Calculated properties

thermal ALD of tungsten on W(110) with WF₆ as the precursor, followed by NH₃ and then H₂, doses: 10 Pa for 2 s then 100 Pa for 10 s then 100 Pa for 10 s, with 5 s purges
functional: a mean-field microkinetic model on r2SCAN+rVV10//rev-vdW-DF2 (worse than guessing on published processes)
remark: this model missed its lab check; saturation is unsure, as dense layers rebuild the surface; self-limited growth
net per-cycle W growth at 300 °C: 0.77 atoms/nm²
net per-cycle W growth at 400 °C: 2.1 atoms/nm²